According to PBEsol+DMFT, Mn7Sn (Fm-3m) has a largest lasting moment of a d shell in the paramagnet of 3.742 μB and a largest instantaneous moment of a d shell of 3.852 μB.

According to MACE-MPA-0 (machine-learned potential), HfZr2TiN4 (C2) has a bulk modulus of 263 GPa.

According to DFT-r2SCAN, rhombohedral GeSe2Sn (No. 166) has an energy of formation of -0.26 eV/atom.

At the DFT-HSE06 level, tetragonal CdSc2Zr (No. 123) shows a density of states within about 0.2 eV of the Fermi level of 0.533 states/eV per atom.

At the DFT-PBEsol level, trigonal AgIn9Ni5 (No. 157) shows a density of states within about 0.4 eV of the Fermi level of 0.304 states/eV per atom, a shear modulus (Hill average) of 49.51 GPa, a Young's modulus (Hill average) of 128.3 GPa, an elastic constant C11 of 162.3 GPa, an elastic constant C12 of 84.92 GPa and an elastic constant C13 of 59.71 GPa.

According to PET-OMAD-S (machine-learned potential), tetragonal BCuS2 (No. 122) (-1.6% biaxial strain in the (100) plane) has an energy relative to the unstrained cell of 3.823 meV/atom and a mean in-plane stress, positive in tension of -2.826 GPa.

According to MACE-MPA-0 (machine-learned potential), orthorhombic HfRuSc (No. 47) (+0.75% uniaxial strain along [010]) has a volume of 18.8 Å³/atom.

According to DFT (LDA), Cs2InCl5 (P4/mmm) (-0.5% uniaxial strain along [100]) (remark: doubtful) has a hole mass (harmonic mean over directions) of 1.781 m_e.

At the optB88-vdW level, PbSn2ZnTe4 (P4mm) (at 6 GPa) shows a density of states within about 0.2 eV of the Fermi level of 0.204 states/eV per atom.

According to r2SCAN0, tetragonal GaO2SbSe (No. 99) (+1.5% biaxial strain in the (001) plane, other dimensions held) has an onset of strong absorption (10 per μm) of 3.776 eV, a reflectance at 589 nm of 20.85 %, a refractive index at 589 nm of 2.681, an extinction coefficient at 589 nm of 0.000, a refractive index at 193 nm of 2.580 and an extinction coefficient at 193 nm of 1.862.

According to vdW-DF2, tetragonal AlMnNi2 (No. 123) has a net moment of 1.05 μB/atom.

At the SevenNet-l3i5 (machine-learned potential) level, tetragonal Co6IrPt (No. 123) shows a bulk modulus of 217 GPa.

At the DFT-PBEsol level, Fe4PtMn3 (C2/m) (remark: doubtful) shows an energy of formation of -0.05 eV/atom.

At the DFT-r2SCAN level, rhombohedral Bi2Sb6Sn3 (No. 160) (at 0.5 GPa) shows a volume of 30.6 Å³/atom.

At the DFT-HSE06 level, orthorhombic Al6Co5 (No. 71) shows an energy of formation of -0.39 eV/atom.

According to DFT-HSE06, rhombohedral CdGa4SSb4 (No. 160) (+1.6% uniaxial strain along [11-20]) has a volume of 28.5 Å³/atom.

At the DFT-r2SCAN level, monoclinic MnS3Sn (No. 11) (remark: doubtful: it includes the strain energy of another functional's geometry) shows an energy of formation of -0.54 eV/atom.

At the DFT-HSE06 level, Nb5Pb (Cmmm) shows a calculated band gap of 0.00 eV.

At the DFT-r2SCAN level, cubic FeRuTaTl (No. 216) shows an elastic constant C44 of 107.7 GPa, a Poisson's ratio (Hill average) of 0.311, a longitudinal speed of sound in a polycrystal of 4.904 km/s, a transverse speed of sound in a polycrystal of 2.566 km/s and an elastic Debye temperature of 343.3 K.

At the DFT-PBEsol level, orthorhombic Co2Mn3Ni7 (No. 47) (-1.5% uniaxial strain along [100]) shows a density of states within about 0.4 eV of the Fermi level of 1.304 states/eV per atom, a spin polarisation near the Fermi level of 19.49 %, a largest spin moment on one atom of 2.803 μB, an energy relative to the unstrained cell of 1.160 meV/atom and a uniaxial stress, positive in tension of -2.415 GPa.

According to OFR2, cubic Au3Sn (No. 225) has a density of states within about 0.2 eV of the Fermi level of 0.197 states/eV per atom and a mean Fermi velocity of 11.68 10⁵ m/s.

At the vdW-DF-C09 level, monoclinic Cs8SSeTe2 (No. 10) (remark: doubtful) shows a hole mass (harmonic mean over directions) of 2.121 m_e.

At the DFT-HSE06 level, cubic HfMn4Zr (No. 216) (spins up-up-down-down) shows a net moment of 0.00 μB/atom.

At the PBEsol+DMFT level, monoclinic FeP2Ru (No. 11) (+0.5% biaxial strain in the (001) plane) shows a largest lasting moment of a d shell in the paramagnet of 0.296 μB, a largest instantaneous moment of a d shell of 1.647 μB and a mass enhancement of the quasiparticles of 1.404.